With ωB97M-V//ωB97X-D3(BJ), we obtain for gaseous SnCl4(PH3) (name: tetrachloro(phosphine)tin) (remark: not checked against measurements) an adiabatic electron affinity (the anion is in loosely held pieces) of 2.51 eV and an anion vertical detachment energy (the anion is in loosely held pieces) of 3.69 eV.

With B2GP-PLYP-D3(BJ)//ωB97X-D3(BJ), we obtain for gaseous SeMe(tBu) (name: (tert-butyl)(methyl)selenium) (remark: not checked against measurements; the ion is at best metastable) an adiabatic electron affinity (the anion is in loosely held pieces) of -0.53 eV and an anion vertical detachment energy (the anion is in loosely held pieces) of 1.91 eV.

Calculations on gaseous P(NH2)(OtBu)2 (name: aminobis(tert-butoxy)phosphine) with ωB97M-V//ωB97X-D3(BJ) (remark: not checked against measurements; the ion is at best metastable) yield an adiabatic electron affinity (the anion is in loosely held pieces) of -0.25 eV.

With r²SCAN-D4//ωB97X-D3(BJ), we obtain for gaseous Cr(CO)5(OH2) (name: aquapentacarbonylchromium) (remark: not checked against measurements) an adiabatic electron affinity (the anion is in loosely held pieces) of 1.88 eV and an anion vertical detachment energy (the anion is in loosely held pieces) of 2.90 eV.